compound  space group  theory  bulk modulus B0 [GPa]
Ru3CdSiGe  I4/mmm  PBEsol  206
Ti3Mo2  R-3m  MACE-MPA-0 (machine-learned potential)  148
Rb4PbP2  R-3m  MACE-MPA-0 (machine-learned potential)  11
NbSn2PtTe8  P2/m  rVV10  38